Simulation summary

When platinum substituting for gallium in zinc-blende gallium(III) arsenide [F-43m, #216] (charge 0, spin 3/2, about Td symmetry, nucleus: As with 4 Ga at 2.45 to 2.46 Å, 10.12 Å from the atom with the most spin, mean of 12 alike) is calculated with HSE06 hybrid DFT (remark: the ground state is unsure; the isotropic part lacks core polarization; in a test radical the isotropic part was over 25% off the all-electron value), the ⁷⁵As principal hyperfine coupling constant of smallest magnitude is 3.04 MHz, the intermediate-magnitude principal value of the ⁷⁵As hyperfine tensor is 3.05 MHz and the principal HFCC A(⁷⁵As), greatest in magnitude is 5.16 MHz.